First-principles data

At the DFT-r2SCAN level, the H_i–O_N pair in zinc-blende boron nitride (charge 0, C3v symmetry, atom: the defect's H, with 1 B as neighbours) shows an ωE (stiffest axis, all other atoms clamped) of 2992 cm⁻¹, a ν̃_E (intermediate-stiffness axis, all other atoms fixed) of 1859 cm⁻¹ and a lowest principal Einstein frequency of the atom with the rest of the lattice held fixed of 1849 cm⁻¹.

At the DFT-r2SCAN level, Be_Al in wurtzite aluminum nitride (charge 0, C3v symmetry, atom: the defect's Be, with 3 N as neighbours) shows an ωE (stiffest axis, all other atoms clamped) of 634 cm⁻¹, a ν̃_E (intermediate-stiffness axis, all other atoms fixed) of 633 cm⁻¹ and a lowest principal Einstein frequency of the atom with the rest of the lattice held fixed of 457 cm⁻¹.

According to DFT-r2SCAN, the Ta_W–P_Se pair in 2H-tungsten diselenide (P6_3/mmc, No. 194) (2H polytype, at the measured lattice, charge 0, Cs symmetry, atom: the defect's P, with 2 W and 1 Ta as neighbours) has an ωE (stiffest axis, all other atoms clamped) of 358 cm⁻¹, a ν̃_E (intermediate-stiffness axis, all other atoms fixed) of 345 cm⁻¹ and a lowest principal Einstein frequency of the atom with the rest of the lattice held fixed of 328 cm⁻¹.

According to DFT-r2SCAN, the O_i–Si_In pair in bixbyite indium(III) oxide (Ia-3, No. 206) (charge -1, C1 symmetry, atom: the defect's O, with 1 Si, 3 In and 6 O as neighbours) (remark: further local modes may be missing) has an ωE (stiffest axis, all other atoms clamped) of 843 cm⁻¹, a ν̃_E (intermediate-stiffness axis, all other atoms fixed) of 497 cm⁻¹ and a lowest principal Einstein frequency of the atom with the rest of the lattice held fixed of 373 cm⁻¹.